Computed values

Si impurity in trigonal V$_{2}$N (space group P$\bar{3}$1m, no. 162) (rich limits from the elemental reference phases or the onset of spontaneous vacancy formation, neglecting secondary compound phases) was studied in PBEsol on r²SCAN geometries (remark: the same calculation in r2SCAN missed its lab check), where its equilibrium activation energy Q for diffusion via V vacancies in the V-rich limit, measured from its lowest-energy site equals 5.14 eV and its equilibrium E$_{a}$ for V-vacancy-assisted diffusion from the ground-state site, N-rich equals 3.45 eV. Within PBEsol on r²SCAN geometries, Ga impurity in hexagonal VN (space group P$\bar{6}$m2, no. 187) (rich limits from the elemental reference phases or the onset of spontaneous vacancy formation, neglecting secondary compound phases) (remark: the same calculation in r2SCAN missed its lab check; this route is in doubt) is found to have an equilibrium activation energy Q for diffusion via V vacancies in the V-rich limit, measured from its lowest-energy site of 7.01 eV, an equilibrium E$_{a}$ for N-vacancy-assisted diffusion from the ground-state site, V-rich of 5.27 eV, an equilibrium E$_{a}$ for V-vacancy-assisted diffusion from the ground-state site, N-rich of 4.25 eV and a N-rich equilibrium activation enthalpy of diffusion via V_N, with its most stable site as the zero of energy of 13.55 eV.